Calculated properties

| formula | symmetry | system | method | electron affinity [eV] |
|---|---|---|---|---|
| orthorhombic Ba5Sb4(001) surface | Cmce, no. 64 | 18.0 Å slab | DFT-HSE06 | 1.62 |